Pt3Hf2 in I4/mmm; DFT-r2SCAN; minimum optical phonon frequency ω_min at the Γ point (imaginary modes negative) 72.97 cm⁻¹
AlIn4P4As in Imm2; DFT-HSE06; minimum optical phonon frequency ω_min at the Γ point (imaginary modes negative) 54.02 cm⁻¹
AlGa2Ir3 in P4/mmm; MACE-MPA-0 (machine-learned potential); minimum optical phonon frequency ω_min at the Γ point (imaginary modes negative) 70.89 cm⁻¹
Sr4ZnCuO6 in C2/m; DFT-PBEsol; minimum optical phonon frequency ω_min at the Γ point (imaginary modes negative) 99.42 cm⁻¹
SnMgO3 in P21/m, -2.4% uniaxial strain along [010], other dimensions held; PET-OMat-S (machine-learned potential); minimum optical phonon frequency ω_min at the Γ point (imaginary modes negative) 87.60 cm⁻¹
Sn2ZrS5Se in P3m1; PET-OMat-S+D3(BJ) (machine-learned potential); minimum optical phonon frequency ω_min at the Γ point (imaginary modes negative) 23.50 cm⁻¹
NaRb5O2Te in P4/mmm; SevenNet-l3i5 (machine-learned potential); minimum optical phonon frequency ω_min at the Γ point (imaginary modes negative) 40.15 cm⁻¹
Sn2Rh in Fm-3m, +2% biaxial strain in the (001) plane; DFT-r2SCAN; minimum optical phonon frequency ω_min at the Γ point (imaginary modes negative) 127.1 cm⁻¹
Al3In5P5As3 in P3m1; DFT-PBEsol; minimum optical phonon frequency ω_min at the Γ point (imaginary modes negative) 25.93 cm⁻¹; isotropic average of the lattice thermal conductivity tensor at 300 K 16.82 W/m·K; lattice thermal conductivity perpendicular to the c axis at 300 K 19.96 W/m·K; phonon thermal conductivity along the c-axis at 300 K 10.55 W/m·K; average κL at 300 K (isotopically pure) 16.86 W/m·K
SnMoScN in P-6m2; DFT-PBEsol; minimum optical phonon frequency ω_min at the Γ point (imaginary modes negative) 68.33 cm⁻¹; phonon-induced electrical resistivity parallel to the basal plane at 300 K 19.01 μΩ cm; phonon-limited resistivity along the c axis at 300 K 564.8 μΩ cm; electron-phonon coupling parameter 0.445; electronic mean free path at T = 300 K 8.184 nm
InS in R-3m, +3% shear strain between [11-20] and [0001]; rVV10; minimum optical phonon frequency ω_min at the Γ point (imaginary modes negative) 44.16 cm⁻¹
RhIr2ScB2 in Cmmm; DFT-PBEsol; minimum optical phonon frequency ω_min at the Γ point (imaginary modes negative) -55.38 cm⁻¹